crystal & symmetry & method & valley splitting of the valence edge in r2SCAN [meV] \\
\hline
K2PdBr6 & Fm-3m & r²SCAN with spin-orbit coupling & 0.000 \\